Within rVV10, C10H7P3 in P-1 is found to have a softest optical mode frequency at q = 0 (negative if unstable) of 32.33 1/cm.